First-principles data

[PET-OMat-S (machine-learned potential)] W2IrPt5 (space group Amm2): volume = 15.5 Å³/atom
[DFT-r2SCAN] Ta-Ir-Co compound TaIr2Co (space group Ama2): volume = 14.0 Å³/atom
[DFT (LDA)] CaMnSbH (space group P4/nmm) (remark: not the ground state): density of states within about 0.4 eV of the Fermi level = 0.467 states/eV per atom, spin polarisation near the Fermi level = -17.29 %, largest spin moment on one atom = 2.032 μB
[DFT-HSE06] Mo-Fe-Co-Ir compound Mo2FeCoIr4 (space group Pmmm), (2+2) SL: theoretical band gap = 0.00 eV
[WC] niobium carbide NbC (space group P-6m2): density of states within about 0.4 eV of the Fermi level = 0.764 states/eV per atom
[DFT-r2SCAN] Sr6SnSiO2 (space group P4/mmm), 2 + 2 superlattice: formation energy = -1.58 eV/atom
[GLLB-SC] MgCdZn2Se4 (space group Pmm2): hole mass (harmonic mean over directions) = 0.412 m_e
[DFT-PBEsol] Li2MnBr2Cl2 (space group Cmmm), (1+1) SL: formation energy = -1.42 eV/atom
[v2-sregTM] Ti-Rh compound Ti2Rh (space group I4/mmm): density of states within about 0.4 eV of the Fermi level = 0.619 states/eV per atom
[DFT-r2SCAN] Ba2Mg2BiSbH2 (space group P4mm), (1+1) SL: theoretical band gap = 1.11 eV
[DFT-HSE06] ZnCdSb2P2 (space group Pm), 1 + 1 superlattice: density of states within about 0.4 eV of the Fermi level = 0.304 states/eV per atom
[DFT-r2SCAN] Ti-Mo compound TiMo (space group Pmmm), (1+1) SL: density of states within about 0.4 eV of the Fermi level = 1.150 states/eV per atom
[BLYP] aluminum yttrium carbide AlY3C (space group Pm-3m) (remark: doubtful: it includes the strain energy of another functional's geometry): formation energy = -0.56 eV/atom
[DFT (LDA)] V-Fe-Ni-Pt compound VFeNiPt (space group P4/mmm), (1+1) SL (remark: doubtful): formation energy = -0.27 eV/atom
[DFT-r2SCAN] Zr2CN (space group Pmmm), (3+3) SL: density = 6.868 g/cm³, mean distance to the nearest neighbour = 2.298 Å, lattice constant a = 3.294 Å, lattice constant b = 4.650 Å, lattice constant c = 9.870 Å, mean distance from N to its 6 nearest neighbours = 2.333 Å
[PET-OMat-S (machine-learned potential)] W-Fe compound WFe3 (space group Cmcm): formation energy = 0.05 eV/atom
[vdW-DF-cx] Sr-Ni-Cu compound SrNiCu2 (space group R3m): density of states within about 0.4 eV of the Fermi level = 0.535 states/eV per atom
[MACE-MPA-0 (machine-learned potential)] PdAl2 (space group Fm-3m): volume = 17.3 Å³/atom
[DFT-PBEsol] In3GaTeSeS2 (space group Pm), (1+1) SL: volume = 25.0 Å³/atom
[PET-OMat-S (machine-learned potential)] ZrTiTaVN2 (space group Pma2), 2 + 2 superlattice: bulk modulus = 203 GPa
[rMS-RPBEl] Gd2MoO2 (space group I4/mmm): formation energy = -1.48 eV/atom
[DFT (LDA)] SrFeCoP2 (space group I-4m2): density of states within about 0.4 eV of the Fermi level = 0.534 states/eV per atom
[DFT-PBEsol] K6OSeS (space group P-3m1), (2+2) SL: bulk modulus = 21 GPa
[HSE06+BSE] RbAuC2 (space group P4/mmm) (remark: doubtful: the k-mesh, or the interpolation on it, may be too coarse): binding energy of the lowest direct exciton = 0.723 eV
[RPA@r²SCAN] Mn-V-Mo compound MnV2Mo (space group Immm): formation energy = -0.11 eV/atom
[WC] TaTiCo2Pt2Al2 (space group P2/m), (2+2) SL (remark: doubtful: it includes the strain energy of another functional's geometry): formation energy = -0.56 eV/atom
[WC] Y-Zn-Mg compound Y2ZnMg (space group P4/mmm): density of states within about 0.4 eV of the Fermi level = 0.966 states/eV per atom
[MACE-MPA-0 (machine-learned potential)] Au-Al compound AuAl (space group P21/m) (remark: doubtful): volume = 17.5 Å³/atom
[DFT (LDA)] hafnium molybdenum tantalum oxide HfMoTa2O8 (space group P2/m), (1+1) SL (remark: doubtful: it includes the strain energy of another functional's geometry): formation energy = -2.88 eV/atom
[DFT-r2SCAN] Ru-In compound RuIn2 (space group P4/mmm): density of states within about 0.4 eV of the Fermi level = 0.454 states/eV per atom
[DFT-PBEsol] CuBSeS (space group P-4), (2+2) SL: formation energy = -0.27 eV/atom
[DFT (LDA)] Ta-Ag-Au compound Ta6AgAu (space group P4/mmm), (1+1) SL: theoretical band gap = 0.00 eV